Computed values

Formula & Symmetry & System & Theory & Remark & Result \\
\hline
Mo$_3$Si (trimolybdenum silicide) & Pm-3n, no. 223 & P at a vacancy trap on the Mo sublattice, P neighboring 6 Mo and 3 Si, vacancy creation included, reference states: P2(g) for added P, elemental molybdenum for removed Mo & PBEsol on rescaled r2SCAN geometries & not checked against measurements & E$_{sol}$ (no ZPE) -0.04 eV; solution energy including r2SCAN zero-point energy -0.01 eV \\
RhSi (rhodium silicide) & Pnma, no. 62 & substitutional Zn impurity at the Si site & PBEsol on r2SCAN geometries & not checked against measurements & Zn impurity formation energy, referenced to bulk Zn and bulk Si 1.54 eV \\
PtAl2 & Fm-3m & Zr on Pt's site, rich limits set by the pure elements or spontaneous vacancies, ignoring other compounds & DFT-r2SCAN & not checked against measurements & Zr impurity formation energy in the Pt-rich limit, referenced to bulk Zr 4.54 eV; Zr impurity formation energy in the Al-rich limit, referenced to bulk Zr 1.64 eV \\
an extra B atom in amorphous MoN & - & relaxed from the largest voids, mean over sites & DFT-r2SCAN & not checked against measurements; a learned potential made the glass; an estimate, as the glass settled further at some sites & solution energy relative to bulk B -0.36 eV \\